We ran DFT-HSE06 on the (010) surface of Ga5AlP4As2 (Cm) (11.7 Å film) and found that its ionization potential is 5.7 eV.